We ran DFT-r2SCAN on Al3CuNi (R3m, #160) and found that its atomic volume is 13.4 Å³/atom.
We ran HISS on Zr4O (R-3, #148) and found that its density of states within about 0.4 eV of the Fermi energy is 0.349 states/eV per atom.
When the (11-20) surface of Sr2PtAl (R3m) (4.3 Å film) is calculated with DFT-HSE06 (remark: doubtful: it includes the strain energy of another functional's geometry), the surface energy is 0.58 J/m².
When PbCa2I6 (P-31m, #162) is calculated with DD-r2SCANH, the computed largest energy gap near the Fermi level is 4.965 eV and the computed E_gap (HOMO-LUMO) is 4.965 eV.
We ran DFT-r2SCAN on a neutral In interstitial (In_{i}) in ordered In2.5Ga0.5S4 (I-4, #82) (28-site supercell) and found that its density of states within about 0.4 eV of the Fermi energy is 0.220 states/eV per atom.
We ran r2SCAN+D3(BJ)-ATM+SOC on a Ti atom occupying an Ir lattice site (TiIr) (site 1 of 2) in IrNb (Pmma, #51) (1-in-12 replacement) (remark: doubtful: it includes the strain energy of another functional's geometry) and found that its substitution energy is 1.23 eV.
We ran HISS on NiSrO3 (001) (Pnma, #62) (8.0 Å thick film) and found that its computed VBM–CBM gap is 0.00 eV.
When Nb7Ru6B8 (P6/m) is calculated with OFR2, the density of states within about 0.4 eV of the Fermi energy is 0.395 states/eV per atom.
We ran DFT-r2SCAN on neutral In on the Ga site (InGa) in ordered ScIn0.8Ga0.2 (P4/mmm, #123) (pure-element reservoirs, 40-atom supercell) and found that its formation energy E_f is 0.37 eV.
When Ni substituting for Zr in Zr2Si (I4/mcm) (1 in 16) is calculated with DFT-HSE06, the density of states within about 0.4 eV of the Fermi energy is 0.484 states/eV per atom.
When Rh5Fe4Mg (110) (P4/mmm, #123) (6.3 Å thick film) is calculated with DFT-r2SCAN, the density of states within about 0.2 eV of the Fermi energy is 0.545 states/eV per atom, the spin polarization P close to the Fermi level is -55.59 % and the largest local spin magnetic moment μ_spin is 3.486 μB.
When In3Ti2Hf3 (P6_3/mcm, #193) is calculated with rVV10, the density of states within about 0.4 eV of the Fermi energy is 1.069 states/eV per atom.
We ran PBEsol+U on AmOCl (100) (P4/nmm, #129) (9.9 Å thick film) (remark: doubtful: it includes the strain energy of another functional's geometry) and found that its surface energy is 0.81 J/m².
When PdP3 (Im-3, #204) is calculated with DFT-r2SCAN, the a-axis length is 8.180 Å. As measured, it has a = 7.705 Å (skutterudite, X-ray powder diffraction).
We ran DFT-r2SCAN on a thin film exposing the (100) face of MgRb2HF3 (t_film ≈ 10 Å, surface ∥ parent {100}_tet, Tl replacing the outermost Rb) and found that its ionization energy is 5.34 eV.
When AlGaInTe3 (Cm, #8) is calculated with r2SCAN+D3(BJ), the me* is 0.26 m0.
When CoTa (110) (Cmcm, #63) (12.7 Å thick film) is calculated with DFT-HSE06 (remark: doubtful: it includes the strain energy of another functional's geometry), the surface energy is 2.83 J/m².
We ran OFR2 on an In atom occupying a Pd lattice site (InPd) in Pd2Nb (Immm, #71) (1-in-18 replacement) (remark: doubtful: it includes the strain energy of another functional's geometry) and found that its substitution energy is 0.42 eV.
When Sb substituting for S (next to 1 Cu and 1 S) in CsCuS4 (P212121) (1 in 32) is calculated with DFT-HSE06, the computed E_gap (HOMO-LUMO) is 1.422 eV, the total spin magnetic moment of the cell is 1 μB and the largest local spin magnetic moment μ_spin is 0.245 μB.
When Rh8RuOs (P2/m, #10) is calculated with DFT-PBEsol, the density of states within about 0.4 eV of the Fermi energy is 1.176 states/eV per atom, the arithmetic mean of the Voigt and Reuss shear moduli is 187.4 GPa, the Young's modulus (Voigt–Reuss–Hill average) is 468.6 GPa, the maximum phonon frequency at Γ (simulation cell) is 243.2 1/cm, the alloy formation enthalpy from the R-3m parent compounds RuRh4 and OsRh4 is -2.075 meV/atom and the ν (Hill average) is 0.250.
We ran rVV10 on a 2D slab of Pd2Te2SeS (P3m1, #156) (1-layer slab) and found that its density of states within about 0.2 eV of the Fermi energy is 0.469 states/eV per atom.
When neutral P on the W site (PW) in WP2 (C2/m, #12) (P-rich limit, 36-atom supercell) is calculated with PET-OMAD-S (machine-learned potential), the formation energy E_f is 1.41 eV.
We ran MS-B86bl on an Ag atom occupying an Ir lattice site (AgIr) in InIrY4 (F-43m, #216) (1-in-4 replacement) (remark: doubtful: it includes the strain energy of another functional's geometry) and found that its substitution energy is 1.31 eV.
We ran DFT-PBEsol on Au substituting for Cu in Ba2Sr2Cu (P4/mmm) (25% Au) and found that its density of states within about 0.4 eV of the Fermi energy is 1.091 states/eV per atom.